[DFT-r2SCAN] AsCd4P2Rb (R-3m), neutral interstitial H atom (H_{i}), 32-atom cell: maximum change in position of a host atom = 0.413 Å
[DFT-r2SCAN] Hf4Bi2AsP (P-3m1), neutral Hf interstitial, 32-atom cell: maximum change in position of a host atom = 0.334 Å
[DFT-r2SCAN] O6SbScZn2 (R3), neutral O interstitial (O_{i}), 40-atom cell: maximum change in position of a host atom = 0.708 Å
[r2SCAN+rVV10] CrPSe4 (P-1), neutral interstitial Li atom (Li_{i}), 36-atom cell: maximum change in position of a host atom = 0.390 Å
[DFT-r2SCAN] K2MgCoH6 (P-3), neutral K interstitial, 30-atom cell: maximum change in position of a host atom = 1.001 Å
[DFT-PBEsol] Ge2Si3Sn2 (P1), neutral Si vacancy defect (Vac_{Si}) (site 5 of 6), 28-atom cell: maximum change in position of a host atom = 1.739 Å
[DFT-r2SCAN] Al3Pt12Ta (P4/mmm), neutral interstitial B atom (B_{i}), 32-atom cell: maximum change in position of a host atom = 0.408 Å
[DFT-r2SCAN] AgPt3Sc4 (R-3m), neutral interstitial H atom (H_{i}), 32-atom cell: maximum change in position of a host atom = 0.203 Å